Calculated properties

Ag3Cu2 (I4/mmm), (110) face, 4.0 Å thick film by DFT (LDA) (remark: doubtful: it includes the strain energy of another functional's geometry) -> surface energy per unit area 1.46 J/m2
CsAc2F7 (Cmmm), (100) face, 7.8 Å thick film by DFT-r2SCAN -> surface energy per unit area 0.39 J/m2
ordered Sc0.2In0.6Ga0.2N (Imm2), (100) face, 6.9 Å thick film by HISS (remark: doubtful: it includes the strain energy of another functional's geometry) -> surface energy per unit area 1.56 J/m2
Fr2TaCl6 (Fm-3m), (111) face, 18.0 Å thick film by DFT-PBEsol -> surface energy per unit area 0.07 J/m2
Ga2Sn2Bi (I4/mmm), (101) face, 3.8 Å thick film by r2SCAN+rVV10 (remark: doubtful: it includes the strain energy of another functional's geometry) -> surface energy per unit area 0.64 J/m2
MgLa2Al (Fm-3m), (110) face, 13.5 Å thick film by DFT-PBEsol -> surface energy per unit area 0.96 J/m2
TaSi2C3 (Cmc21), (110) surface, 14.7 Å film by vdW-DF3-opt1 (remark: doubtful: it includes the strain energy of another functional's geometry) -> surface energy per unit area 2.55 J/m2
ordered AlP0.5Sb0.5 (I-42d), (110) face, 10.3 Å thick film by BEEF-vdW (remark: doubtful: it includes the strain energy of another functional's geometry) -> surface energy per unit area 0.76 J/m2
Hg3STe2 (Cmc2_1), (100) face, 13.4 Å thick film by DFT (LDA) (remark: doubtful: it includes the strain energy of another functional's geometry) -> surface energy per unit area 0.34 J/m2
ordered Sr0.5Ca0.5AuSn (P-3m1), (11-20) face, 9.6 Å thick film by DFT (LDA) (remark: doubtful: it includes the strain energy of another functional's geometry) -> surface energy per unit area 1.03 J/m2
LiRhSe2 (P-3m1), (10-10) face, 13.0 Å thick film by MS2 (remark: doubtful: it includes the strain energy of another functional's geometry) -> surface energy per unit area 0.86 J/m2
FrAuSe (Cmcm), (100) face, 3.6 Å thick film by DFT-HSE06 -> surface energy per unit area 0.16 J/m2
Pd3Cu (Pm-3m), (311) surface, 11.5 Å film by r2SCAN+rVV10 -> surface energy per unit area 2.15 J/m2
Ti4Al3 (P6_3/m), (0001) face, 6.7 Å thick film by DFT-HSE06 (remark: doubtful: it includes the strain energy of another functional's geometry) -> surface energy per unit area 1.98 J/m2
CoPt2 (I41/amd), (110) surface, 5.4 Å film by DFT-PBEsol -> surface energy per unit area 2.40 J/m2
LaAu2Ag2 (I4/mmm), (101) face, 11.5 Å thick film by N12 -> surface energy per unit area 0.98 J/m2